Simulation summary

Compound & Space group & Method & Heat of formation [eV/atom] \\
\hline
In8Se5S3 & Cm & r²SCAN+D3(BJ) & -0.69 \\
Sr2Ni5PdSn & Cm & HSE06 & -0.08 \\